Calculated properties

We ran rev-vdW-DF2 on the elementary step CH₂C(CH₂)N* → CH₂CN* + CH₂* over the Ni/Si termination of NiSi(111) after deposition of 2.6 Ni atoms per nm² (1.16 nm² cell) (remark: not checked against measurements) and found that its reaction energy at infinite separation of the adsorbed species is 0.24 eV. When the gas-phase ion-pair formation e⁻ + Co(CO)2(NO)(thf) → Co(CO)2(thf)⁺ + NO⁻ + e⁻ (thf: tetrahydrofuran) is calculated with PBE0-D3(BJ)//ωB97X-D3(BJ) (remark: not checked against measurements), the thermodynamic threshold energy at 0 K is 7.39 eV.